Computed values

Formula, Space group, System, Functional, Result
Cu4O3, I41/amd, "+3.6% biaxial strain in the (001) plane, other dimensions held", DFT (LDA), magnetic moment 0.08 μB per atom
PbTiO2S, P4/mmm, -, DFT-r2SCAN, calculated band gap 0.37 eV